First-principles data

We ran DD-r²SCAN on Tc$_\text{Ti}$ in rutile TiO$_{2}$ (P4$_{2}$/mnm) (spin state with total moment 1 μB for defect charge +2 and 2 μB for defect charge +1) (remark: depends on the cell's size; such values missed their lab check) and found that its photoluminescence linewidth at 0 K for recombination of a conduction-band electron with the defect in charge state +2 is 0.49 eV.